Simulation summary

Within r2SCAN+rVV10, a surface W atom (bonded to 10 W, and to 2 C of the adsorbate; 0.1 Å above the adsorbate-free surface's top heavy atom; one of 2 alike) beside the adsorbed product of the step CoCp2 → Co(C5H5)* + C5H5* on clean W(110) (adsorbed at an areal density of 0.88/nm²) (remark: the product may have lower forms) is found to have a minimum W–W bond length of 2.71 Å, a max. W-W bond distance of 3.24 Å, a length of the shortest tungsten–carbon bond to the adsorbate of 2.36 Å and a length of the longest tungsten–carbon bond to the adsorbed species of 2.42 Å.